HSE06 hybrid DFT gives an N vacancy near the interface of SiO2 on the polar faces of Al0.25Ga0.75N (0.7 Å into the Al0.25Ga0.75N from interface 2, the N face, (000-1), of Al0.25Ga0.75N against SiO2, at a site bonded to 1 Al + 2 Ga + 1 Si) (remark: one site in one model; a metastable level; the defect moves or rebonds away from this site; includes a wider rearrangement of the stack; its rebonding leaves an atom further out short of a bond; this method missed its lab check) a +2/+1 CTL referenced to the VBM of amorphous SiO$_2$ of 1.50 eV and an E$_c$ − E(+2/+1), amorphous SiO$_2$ of 5.97 eV.

r2SCAN+rVV10 on rescaled rev-vdW-DF2 geometries predicts that a single palladium atom substituted into the ruthenium lattice 0.7 Å beneath the (10-10) face (remark: the same calculation in rev-vdW-DF2 missed its lab check on pure metals) has a reaction energy ΔE for host + Pd(s) → Pd-substituted host + Ru(s) of 0.09 eV and a segregation energy ΔE$_{seg}$ referenced to a like site 4.6 Å beneath the surface (negative values favour this site) of -0.40 eV.

RPBE//rev-vdW-DF2 predicts that the surface dissociation step CH$_3$CCH* + * → CH$_3$CC* + H* on Hf/N-terminated HfN(100) (remark: not checked against measurements) has a surface reaction energy ΔE, each adsorbate in its own cell of 0.06 eV.

DD-r2SCAN gives the hafnium–hydrogen complex (Hf$_{Al}$–H$_{i}$) in α-aluminum oxide (net magnetization 0 μB (q = 0), 1 μB (q = -1)) (remark: such values missed their lab check) an E$_{em}$^vert (e⁻ capture, initial q = 0) of 0.39 eV, a vertical photoionization energy for electron emission from charge state -1 of 2.73 eV, a vertical PL energy, valence band hole captured by the defect at q = -1 of 7.42 eV and a vertical absorption energy for exciting a valence band electron to the defect at charge 0 of 9.76 eV.